MgZn2-type Ni₃W₂Si(11-20) surface | r²SCAN | work function φ 4.7 eV
LiPdSb (P63/mmc), (11-24) surface | r²SCAN | work function φ 4.2 eV
Ni3B (Pnma), (011) surface, no spin | r2SCAN+rVV10 | work function φ 4.9 eV
Sc5Te3 (P63/mcm), (11-20) surface | r²SCAN | work function φ 3.7 eV
Er5Pt3 (P63/mcm), (11-22) surface | r²SCAN | work function φ 3.3 eV
Tb3Se2 (R-3m), (01-12) surface | r2SCAN+rVV10 | work function φ 2.9 eV
orthorhombic Pt₂LuSi(100) surface (Pnma) | r²SCAN | work function φ 3.1 eV
rhombohedral AlFe₆Ge(11-20) surface (R-3m) | r²SCAN | work function φ 4.8 eV
monoclinic MoVTi₃(10-3) surface (P2₁/m) | r²SCAN | work function φ 4.3 eV
orthorhombic WThB₄(131) surface (Cmmm) | r2SCAN+rVV10 | work function φ 3.8 eV
Hf3CP (Cmcm), (010) surface | r²SCAN | work function φ 4.4 eV
tetragonal Zr₃Si(001) surface (P4₂/n) | r2SCAN+rVV10 | work function φ 3.9 eV